Computed values

| compound | space group | functional | remark | result |
|---|---|---|---|---|
| VMnRuAl | P4mm | DFT-r2SCAN | - | electrons per atom (filled shells, V 3d) 3.8; band centre from the Fermi level (filled shells, V 3d) -2.46 eV; electrons per atom (filled shells, Mn 3d) 5.7; band centre from the Fermi level (filled shells, Mn 3d) -3.03 eV; electrons per atom (filled shells, Ru 4d) 7.5; band centre from the Fermi level (filled shells, Ru 4d) -3.13 eV |
| Ba₂CuUO₆ | I4/mmm | r²SCAN+U | - | nearest neighbours (Cu–O) 1.99 Å; nearest neighbours (U–O) 2.02 Å; nearest neighbours (Ba–O) 2.90 Å |
| Y₃Pt₁₂Sb | P4/mmm | DFT-r2SCAN | - | mean Bader basin volume (Y) 12.1 Å³; mean Bader basin volume (Pt) 18.4 Å³; mean Bader basin volume (Sb) 15.1 Å³ |
| C19H10BrCl3O | P-1 | r²SCAN+rVV10 | - | electron effective mass 4.30 m_e |
| Sr₂MgIn₄Ga₃ | P4̄m2 | DFT-r2SCAN | - | nearest neighbours (In–Ga) 2.66 Å; nearest neighbours (Mg–In) 2.84 Å; nearest neighbours (Sr–Ga) 3.52 Å |
| La₂GdSbO₇ | Imma | DFT-r2SCAN | - | formation energy -3.15 eV/atom |
| Sr₂Rh₅Bi₄ | Fmmm | DFT-r2SCAN | - | mean Bader charge (Sr) 1.44 e; mean Bader charge (Rh) -0.64 e; mean Bader charge (Bi) 0.08 e |
| TaNbO₂N₂ | C2/m | DFT-r2SCAN | - | electron density of states mass 2.7 m_e; effective density of conduction states at 300 K 1.1e+20 per cm³; distance to the next conduction band 0.39 eV; hole mass 2.3 m_e; hole density of states mass 5.9 m_e; effective density of valence states at 300 K 3.6e+20 per cm³ |
| C₂₈H₂₆CuN₄O₆ | P1̄ | DFT-HSE06 | - | theoretical band gap 4.06 eV |
| Cs2AgPmI6 | P-3m1 | DFT-HSE06 | 4f levels left out | theoretical band gap 3.29 eV |
| K₂PbGeO₄ | Pmn2₁ | r²SCAN shifted to the HSE06 gap | - | refractive index at 589 nm (along a) 1.91; refractive index at 589 nm (along b) 1.84; refractive index at 589 nm (along c) 1.86 |
| Ba₃Ag₂Sb₄ | C2/m | r²SCAN+rVV10 | - | formation energy -0.85 eV/atom |
| LiBiGe₂O₆ | C2/c | DFT-r2SCAN | - | electrons per atom (filled shells, Bi 6s) 1.8; band centre from the valence band top (filled shells, Bi 6s) -7.95 eV; electrons per atom (filled shells, Bi 6p) 1.2; band centre from the valence band top (filled shells, Bi 6p) -4.06 eV; electrons per atom (filled shells, Ge 4s) 0.5; band centre from the valence band top (filled shells, Ge 4s) -7.87 eV |
| CoPdBr₄ | C2/c | r²SCAN+U+rVV10 | - | electrons per atom (filled shells, Co 3d) 7.3; band centre from the valence band top (filled shells, Co 3d) -3.88 eV; electrons per atom (filled shells, Pd 4d) 8.9; band centre from the valence band top (filled shells, Pd 4d) -1.83 eV; electrons per atom (filled shells, Br 4p) 5.4; band centre from the valence band top (filled shells, Br 4p) -2.67 eV |
| Ba₂Pt₂Sb | C2/c | r²SCAN+rVV10 | - | nearest neighbours (Pt–Pt) 2.74 Å; nearest neighbours (Pt–Sb) 2.76 Å; nearest neighbours (Ba–Pt) 3.24 Å |
| La₂Al₃Si₄ | Cmce | DFT-r2SCAN | - | states at the Fermi level per eV per atom of its element (La 5d) 0.44; states at the Fermi level per eV per atom of its element (La 4f) 0.11; states at the Fermi level per eV per atom of its element (Al 3p) 0.13; states at the Fermi level per eV per atom of its element (Si 3p) 0.17 |
| VMnAs2 | P-3m1 | DFT-r2SCAN | - | states at the Fermi level 0.36 per eV per atom |
| hexagonal Al₄SiC₄ | - | r²SCAN shifted to the HSE06 gap | - | theoretical onset above band gap 1.74 eV; onset of direct absorption at 10 per μm 4.30 eV; direct absorption at 589 nm 0.00 per μm; efficiency of an ideal solar cell 0.5 μm thick by direct absorption 2.3 % |
| HgAuUTe₃ | Cmcm | r²SCAN+rVV10 | - | mean Bader charge (Hg) 0.12 e; mean Bader charge (Au) -0.50 e; mean Bader charge (U) 1.71 e; mean Bader charge (Te) -0.44 e |
| Sc₃Cu₄Ge₂ | P6̄2m | DFT-r2SCAN | - | field gradient Vzz (Sc) -1.50 ×10²¹ V/m²; field gradient's asymmetry (Sc) 0.40; quadrupole coupling size (Sc) 7.96 MHz; highest NQR line (Sc) 1.68 MHz; field gradient Vzz (Ge) -7.98 ×10²¹ V/m²; field gradient's asymmetry (Ge) 0.00 |
| Ti6Sn2O | P-3m1 | DFT-r2SCAN | - | theoretical band gap with spin-orbit coupling 0.00 eV |
| VRu₂Ir₆ | C2/m | DFT-r2SCAN | - | mean Bader basin volume (V) 8.5 Å³; mean Bader basin volume (Ru) 13.1 Å³; mean Bader basin volume (Ir) 15.1 Å³ |
| Ba₉Ca₃La₄Fe₈O₃₀ | P1 | r²SCAN+U | - | hole mass (at 3° from the normal to the bc plane) 3.2 m_e; hole mass (at 3° from c) 13 m_e; hole mass (normal to the ac plane) 20 m_e |
| Y(CO3)2 | I-42d | DFT-r2SCAN | - | log moment slope with log volume 0.11; hydrostatic bulk modulus 92.0 GPa |